Calculated properties

HgMg3Zn2S4Se2 (Cm); r2SCAN+D4; hole effective mass (harmonic mean over directions) 0.543 mₑ
Ge2Sb4SeTe7 (Cm); LDA; theoretical band gap 0.2 eV
InSb-I; PET-OMat-S+D3(BJ) (machine-learned potential); heat of formation 0.0 eV per atom [measured: formation enthalpy -30.5 kJ/mol (zincblende, 300 K)]
InGaAlAs3 (indium gallium aluminum arsenide) (Imm2), neutral missing As atom (next to 2 Al and 2 In), 30-atom supercell, referenced to the pure elements; PBEsol; E_f 2.9 eV
CaCo2P2 (calcium cobalt phosphide) (I4/mmm), neutral P on the Co site, 25-atom supercell, referenced to the pure elements; LDA (remark: doubtful: it includes the strain energy of another functional's geometry); E_f 2.7 eV
SnGeSeTe (P4mm), (110) surface, 8.9 Å film; HSE06@PBE (remark: doubtful: the step to a band edge, which was taken from another method's bands, may not hold here); valence band maximum below the vacuum level 4.6 eV
SnSi5C6 (P3m1), Ga replacing Si (site 4 of 5), 1 in every 15 substituted; PBE (remark: doubtful); average distance from the dopant site to its 4 nearest neighbors 2.029 Å
PtInGa (F-43m), (110) surface, 10.9 Å film; PBE; WF 4.4 eV
K3NbSe4 (potassium niobium selenide) (R3c); PBEsol; hole effective mass (harmonic mean over directions) 1.081 mₑ
ZrTiSn2 intermetallic (Pmn21), (100) face, 4.2 Å slab; r²SCAN; WF 4.4 eV
Pt2GeSi (Pmma), (100) surface, 7.3 Å film; vdW-DF-C09; WF 5.0 eV
Ti3CN2 (I4/mmm), (001) face, 6.4 Å slab; LDA (remark: doubtful: it includes the strain energy of another functional's geometry); surface energy γ 1.6 J/m^2
ZrSiC2 (P3m1), N substituting for C (site 2 of 6), 1 in 24; BLYP (remark: doubtful: the moment doesn't fit the electron count, so bands are partly filled on this k-mesh); net spin magnetic moment per cell 0.545 μB; largest local magnetic moment (spin contribution) 0.037 μB
Sn2S2SeTe (Cm); rVV10; D(E) averaged from about 0.4 eV below to about 0.4 eV above EF 0.272 states/eV per atom
ScInAl2O6 (scandium indium aluminum oxide) (Cm); r²SCAN (remark: doubtful: it includes the strain energy of another functional's geometry); mixing energy relative to InAlO3 and ScAlO3 in the Cm structure 28.25 meV per atom
Zr4CoAu intermetallic (I422); PBE; second-order elastic constant C33 178.2 GPa; second-order elastic constant C44 23.36 GPa
BaSrCa8 intermetallic (P4/m), (110) face, 12.4 Å slab; PBEsol; D(E) averaged from about 0.2 eV below to about 0.2 eV above EF 1.343 states/eV per atom
InGaAlP3 (indium gallium aluminum phosphide) (Cm), neutral missing P atom (next to 1 Al, 1 Ga and 2 In), +1.6% biaxial strain in the (100) plane of the ordered structure, 36-atom supercell, referenced to the pure elements; SevenNet-0+D3(BJ) (machine-learned potential); E_f 2.4 eV
CdSe, (110) film, about 8 Å thick, with S for the outermost Se; PBEsol; electron affinity χ 4.9 eV
In2NP (P3m1), (11-20) face, 7.6 Å slab; PBEsol; electron affinity χ 4.6 eV
Ni2GeSi (Pmc21), (010) face, 11.3 Å slab; MACE-MPA-0 (machine-learned potential); surface energy γ 1.9 J/m^2
Ruddlesden-Popper Sr2MnO4, (001) face, 6.3 Å slab; AM05 (remark: not the ground state); largest local magnetic moment (spin contribution) 2.641 μB
chalcopyrite CuInSe2 (I-42d), neutral Cu-on-Se antisite, 32-atom cell; r²SCAN (remark: doubtful); net spin magnetic moment per cell 0.917 μB
WTe2 (tungsten telluride), 2D form; RPBE; valence band maximum below the vacuum level 4.6 eV